Calculated properties

- Mg6Ir2Zn (space group No. 136): r²SCAN Mg–Zn nearest-neighbor distance 2.67 Å, Mg–Ir nearest-neighbor distance 2.78 Å
- C14H20Br3IN2 (space group No. 15): HSE06 theoretical band gap E_g 3.53 eV